Within HSE, the Zr<sub>Si</sub>-Cu<sub>i</sub> associate in α-quartz O<sub>2</sub>Si (charge 0, spin 1/2, about C1 symmetry) (remark: this charge is never the stable one) is found to have a total spin population on the Cu atoms of 0.42 electrons, a total spin population on the O atoms of 0.34 electrons, a total spin population on the Si atoms of 0.01 electrons and a total spin population on the Zr atoms of 0.23 electrons.
The Cu<sub>Zn</sub>-Na<sub>Zn</sub> associate in OZn (charge -1, spin 1/2, about Cs symmetry) was studied in HSE, where its total spin population on the Cu atoms equals 0.78 electrons, its total spin population on the Na atoms equals 0.00 electrons, its total spin population on the O atoms equals 0.21 electrons and its total spin population on the Zn atoms equals 0.01 electrons.
Within PBEsol on HSE06 geometries, Cu<sub>La</sub> in hexagonal La<sub>2</sub>O<sub>3</sub> (P-3m1) (charge +2, spin 1, about C1 symmetry) (remark: a lower, rearranged state exists) is found to have a total spin population on the Cu atoms of 0.02 electrons, a total spin population on the La atoms of -0.01 electrons and a total spin population on the O atoms of 1.99 electrons.
Cu<sub>Y</sub> in cubic O<sub>3</sub>Y<sub>2</sub> (charge 0, spin 1, on the Y site with 6 O at a mean 2.28 Å, about S6 symmetry) was studied in r2SCAN on HSE06 geometries, where its total spin population on the Cu atoms equals 0.93 electrons, its total spin population on the O atoms equals 1.06 electrons and its total spin population on the Y atoms equals 0.01 electrons.